First-principles data

| Compound | Symmetry | Case | Theory | Remark | Result |
|---|---|---|---|---|---|
| SiGe | P21/m | neutral Ge vacancy (site 1 of 3), 48-atom cell, Ge-rich | DFT-HSE06 | doubtful: it includes the strain energy of another functional's geometry | formation energy 4.65 eV |
| rhombohedral Sr2La3ScSn2O12 | R3 | - | DFT-HSE06 | - | volume 14.7 Å³ per atom |
| L12 Cu3Zn | - | Li substituting for Cu, 1 of 24 replaced | DFT-r2SCAN | - | density of states within about 0.4 eV of the Fermi level 0.263 states/eV per atom |
| Zn3S2Se | P-4m2 | Bi substituting for Se, 1 in 8 | DFT-PBEsol | doubtful | net spin moment of the cell 0.333 μB; largest spin moment on one atom 0.077 μB |
| trigonal BaIrPtO6 (barium iridium platinum oxide) | P312 | (11-20) facet, 7.9 Å thick layer | DFT-r2SCAN | - | largest spin moment on one atom 0.835 μB |
| ScHfRuCo | P4mm | (110) surface, 4.5 Å film | DFT-PBEsol | - | mean distance to the nearest neighbour 2.499 Å; distance between the film's outermost nuclei 2.287 Å; shortest distance between two atoms 2.447 Å |
| orthorhombic TaMo2BC | Pmc21 | - | TM | - | calculated band gap 0.00 eV |
| L12 MnNi3 | - | - | PET-OMat-S (machine-learned potential) | - | bulk modulus 178 GPa |
| CuNi3Sn2Sb | Cm | (010) surface, 8.0 Å film | DFT-HSE06 | doubtful: it includes the strain energy of another functional's geometry | surface energy 1.34 J/m² |
| rhombohedral Fe2Sb3 (iron antimonide) | R-3c | (10-11) facet, 5.2 Å thick layer | DFT-r2SCAN | - | density of states within about 0.2 eV of the Fermi level 0.652 states/eV per atom; spin polarisation near the Fermi level -21.50 %; largest spin moment on one atom 2.787 μB |
| rhombohedral TiSn2S6 (titanium tin sulfide) | R-3 | two-dimensional crystal, layer count 1 | PBEsol+DMFT | - | largest lasting moment of a d shell in the paramagnet 0.000 μB; largest instantaneous moment of a d shell 1.380 μB |
| Na2LaSbTe2S2 | P2/m | - | HSEsol | - | volume 28.4 Å³ per atom |
| tetragonal intermetallic Rh3CuAl2 | P4/mmm | neutral Cu vacancy defect, pure-element reservoirs, 24-atom supercell | DFT-HSE06 | doubtful: it includes the strain energy of another functional's geometry | formation energy 1.81 eV |
| orthorhombic Bi4Se3O4 | Amm2 | - | r2SCAN+rVV10 | doubtful: it includes the strain energy of another functional's geometry | formation energy -1.00 eV per atom |
| tetragonal IrCoGe4 (iridium cobalt germanide) | P4/mmm | - | DFT-HSE06 | doubtful: it includes the strain energy of another functional's geometry | formation energy -0.11 eV per atom |
| tetragonal intermetallic TiZnIn2 | P4/mmm | Li substituting for Zn, 1 of 8 replaced | DFT-HSE06 | - | substitution energy -0.52 eV |
| tetragonal intermetallic Ir3Ni | I4/mmm | - | DFT-HSE06 | - | calculated band gap 0.00 eV |
| tetragonal VO (vanadium(II) oxide) | P4/nmm | neutral H at an interstitial site, supercell size: 32 atoms, chemical potential limit: O-rich | DFT-PBEsol | doubtful: the cells may differ in a second way, such as a distortion that only some of them made, so their differences needn't come from the stated change | formation energy 1.41 eV |
| ε-indium(II) selenide | - | Sr substituting for In (site 2 of 2), 1 of 16 replaced | r2SCAN+D3(BJ) | - | net spin moment of the cell 1 μB; largest spin moment on one atom 0.158 μB |
| tetragonal LiAg2Cl3 (lithium silver chloride) | I4/mmm | - | DFT-HSE06 | - | calculated band gap 2.73 eV |
| TcP3 | Pnma | (010) surface, 4.6 Å film | DFT-PBEsol | - | surface energy 1.72 J/m² |
| tetragonal Sc5CN4 | I4/m | (001) facet, 4.5 Å thick layer | TM | - | density of states within about 0.2 eV of the Fermi level 0.413 states/eV per atom |
| TaMo | P4/nmm | (100) surface, 4.8 Å film | DFT-r2SCAN | doubtful | density of states within about 0.2 eV of the Fermi level 1.110 states/eV per atom |
| intermetallic Pt5In | - | (010) thin film, film thickness ~8 Å, {110}-oriented with respect to the parent cubic axes, Rh in place of the outermost Pt | DFT-HSE06 | doubtful | net magnetic moment 0.53 μB per atom |
| trigonal ordered In0.25Al0.75P0.5Sb0.5 | P3m1 | - | DFT-r2SCAN | - | volume 26.1 Å³ per atom |
| tetragonal ordered Sn0.375Ge0.625 | P-4m2 | Al substituting for Ge (next to 2 Ge and 2 Sn), 1 of 20 replaced | DFT-HSE06 | - | density of states within about 0.4 eV of the Fermi level 0.114 states/eV per atom |
| orthorhombic intermetallic Co5Ga3 | Cmmm | In substituting for Ga (8-fold site), 1 of 12 replaced | DFT-PBEsol | doubtful: two programs disagree under PBEsol | substitution energy 1.35 eV |
| triclinic Hf2TiTe9 (hafnium titanium telluride) | P-1 | - | rVV10 | - | volume 29.7 Å³ per atom |
| monoclinic ordered Mg0.875Zn0.125O | Cm | neutral O self-interstitial, pure-element reservoirs, 32-atom supercell | DFT-r2SCAN | - | formation energy 1.45 eV |
| orthorhombic intermetallic Hf2Au8Zn | Immm | (001) facet, 12.7 Å thick layer | mBEEF | doubtful | density of states within about 0.2 eV of the Fermi level 0.371 states/eV per atom |
| tetragonal Sr2CuGe2O7 | P-421m | (100) facet, 4.1 Å thick layer | r2SCAN+D3(BJ) | - | largest spin moment on one atom 0.615 μB |
| trigonal ordered Ge1.5Si3.5C | P3m1 | Sb substituting for Ge (next to 1 Ge and 3 Si), 1 of 12 replaced | GFN1-xTB (tight binding) | - | density of states within about 0.4 eV of the Fermi level 0.196 states/eV per atom |